Computed values

HSEsol predicts that PbSnTe<sub>2</sub> [P4/mmm] has a calculated E<sub>gap</sub> of 0.3 eV.
DFT (r2SCAN) gives Ga<sub>4</sub>N<sub>2</sub>PAs [Cm] (strained +2.25% in shear between [010] and [100]) a mean NN distance of 2.077 Å, a minimum distance from Ga to its nearest neighbors of 1.955 Å and a longest Ga bond length in the first coordination shell of 2.388 Å.